| Formula | Symmetry | Case | Functional | Remark | Result |
|---|---|---|---|---|---|
| amorphous In2O3 | - | O atom (bonded to 4 In; 3.93 Å from the defect) at interstitial H (charge -1; as a hydroxyl; nearest metals In at 2.5 Å, In at 2.6 Å, In at 2.7 Å, In at 2.8 Å and In at 2.9 Å) | LAK on r2SCAN geometries | such values missed their lab check; a learned potential made the glass; it may ionize in a larger cell; metals trap two of the electrons, and in HSE06 such forms are almost never as stable as charge +1; includes a lasting rearrangement of the glass | quadrupole coupling C_Q of ¹⁷O 1.44 MHz |
| 4H-SiC | P6_3mc | Ni at an interstitial site, 4H, q = +1, 1 unpaired spin(s), phonon–carrier scattering neglected, 1×10^20 cm⁻³ defects, averaged over directions | PBEsol (partly with r2SCAN force constants) + T-matrix and Boltzmann transport | the same calculation in r2SCAN missed its lab check on dopants that give free carriers; the defect's scattering is probably a little low; leaves out scattering by the defect's spin or reorientation; rough, as its electronic state depends on the k-points; sensitive to a small gap between the defect's levels | lattice thermal conductivity at 300 K (with only the defect's force-constant change, as if it had no mass) 290 W/(m K) |
| aminated (001) surface of monoclinic HfO2 with 3.8 bridging NH2 and 3.8 bridging OH groups per nm² | - | surface N atom (bonded to 2 H and Hf, and to C of the adsorbate; 0.7 Å above the adsorbate-free surface's top heavy atom) beside intact adsorbed hexafluoroacetylacetone (enol), surface coverage 0.95 nm⁻² | r2SCAN on r2SCAN+rVV10 geometries | the surface is metastable, as it has a lower form; at best metastable, as a reacted form is lower; a bond of the surface opens | Bader charge of N (ground state) -1.25 e; Bader charge of N (with the core hole, counting its charge) -1.27 e |
| O dangling bond (backed by one Hf) with added H near the interface of amorphous HfO2 on monolayer MoS2 | - | within non-crystalline HfO2, 2.0 Å from interface no. 1 | HISS | one site in one model; a lower structure may be missing; not checked against measurements | passivation reaction energy (negative if exothermic) exchanging atoms with H2 molecules (Fermi level at mid-gap of monolayer MoS2) -3.00 eV |
| aqueous Si–Si hydrolysis of the silicon model cluster Si(OH)3–Si(SiH3)3 | - | 3 additional explicit water molecules, pure water, associative mechanism | ωB97M-V/SMD//B3LYP-D4 | this method missed its lab check | electronic energy of the product complex relative to the separated reactants -127.0 kJ/mol |
| Ru(0001) with one fcc-bound H atom per top-layer Ru atom | - | surface Ru atom (bonded to 3 H and 9 Ru, and to N of the adsorbate; 0.1 Å above the adsorbate-free surface's top heavy atom) beside intact adsorbed MeNH2, surface coverage 0.99 nm⁻² | r2SCAN+rVV10 | - | shortest bond length Ru-H 1.93 Å; longest bond length Ru-H 2.00 Å; shortest bond length Ru-Ru 2.69 Å; longest bond length Ru-Ru 2.72 Å; bond length Ru-N (to the adsorbate) 2.39 Å |
| the reaction Al(CH3CH(CH2)CH3)* + H* → Al* + CH3CH(CH3)CH3* on Al-terminated Ni2Al3(10-11) | - | - | RPBE//rev-vdW-DF2 | this method puts whole depositions too far uphill | reaction energy (each species adsorbed separately) 0.07 eV |
| amorphous In-Ga-Zn-O (In:Ga:Zn = 1:3:6) | - | O atom (bonded to 1 In, 1 Ga and 2 Zn; 2.60 Å from the defect) at an O vacancy (charge +2; the missing O was bonded to 1 In and 3 Zn; nearest metals Zn at 2.0 Å, Zn at 2.0 Å, In at 2.4 Å, Zn at 2.5 Å and Zn at 2.9 Å) | LAK on r2SCAN geometries | such values missed their lab check; a learned potential made the glass | quadrupole coupling C_Q of ¹⁷O -2.01 MHz |